Calculated properties

At the HISS+SOC level, the (100) surface plane of Ba$_{2}$MgB$_{2}$S$_{6}$ (space group C2/m) (14.9 Å thick film) (remark: doubtful: it includes the strain energy of another functional's geometry) shows a surface energy σ of 0.44 J m-2.

According to HSE, the (100) surface plane of InGa$_{2}$Al$_{3}$P$_{6}$ (space group C2) (5.9 Å thick film) has a surface energy σ of 0.95 J m-2.

At the HSE level, the (110) surface of Rh3PtAl4 (space group P4/mmm) (10.4 Å film) (remark: doubtful: it includes the strain energy of another functional's geometry) shows a surface energy σ of 1.85 J m-2.

According to GGA-PBEsol, the (001) surface plane of lacunar spinel Ti$_{4}$GaS$_{8}$ (4.9 Å thick film) has a surface energy σ of 0.44 J m-2.

At the HSE level, the (11$\bar{2}$0) surface plane of Ga$_{4}$NP$_{2}$Sb (space group P3m1) (3.8 Å thick film) (remark: doubtful: it includes the strain energy of another functional's geometry) shows a surface energy σ of 0.15 J m-2.

At the LDA level, the (010) surface plane of CaAs$_{2}$ (space group Pnma) (5.7 Å thick film) (remark: doubtful: it includes the strain energy of another functional's geometry) shows a surface energy σ of 0.99 J m-2.

According to r²SCAN, the (110) surface of Ti6C3N2 (space group C2/m) (13.0 Å film) has a surface energy σ of 2.92 J m-2.

According to GGA-PBEsol, the (100) surface plane of TiWO$_{3}$ (space group C2/m) (10.4 Å thick film) has a surface energy σ of 1.35 J m-2.

At the HSE level, the (100) surface plane of CaMg$_{2}$Cu$_{2}$ (space group I4/mmm) (6.2 Å thick film) (remark: doubtful: it includes the strain energy of another functional's geometry) shows a surface energy σ of 0.80 J m-2.

At the r²SCAN level, the (010) surface plane of YNiZn$_{3}$ (space group P2$_{1}$/m) (4.0 Å thick film) shows a surface energy σ of 1.26 J m-2.

At the HSE level, the (010) surface of Ag2Al (space group P21/m) (8.9 Å film) (remark: doubtful: it includes the strain energy of another functional's geometry) shows a surface energy σ of 0.99 J m-2.

At the r²SCAN level, the (11$\bar{2}$0) surface plane of Mg$_{2}$Pb$_{3}$S$_{4}$Se (space group R$\bar{3}$m) (4.0 Å thick film) shows a surface energy σ of 0.22 J m-2.